Calculated properties

K2BaBi3MnFe5O15 [P-1] / DFT (r2SCAN) / site magnetic moment (max.) 3.70 μ_B / energy of the lowest non-ferromagnetic order relative to the ferromagnetic state -330 meV per magnetic atom
MnCoAl2 [#225], ISPIN = 1 / DFT (r2SCAN) / crystallographic density Dx 5.96 g/cm³ / cohesive energy Ec 3.94 eV/atom / DOS(EF) 1.647 per eV per atom